Computed values

A substitutional cobalt dopant in silicon (in its lowest form at each charge) was studied in HSE06, where its isotropic elastic dipole in charge state -2 with the Fermi level at the VBM (positive for lattice expansion) equals -0.1 eV.